[r2SCAN+rVV10] LaRh2As (Pnma): density = 9.41 g/cm^3, formation energy with respect to competing phases = 63 meV/atom, E_coh per atom = 5.67 eV per atom, DOS at the Fermi level = 0.47 per eV per atom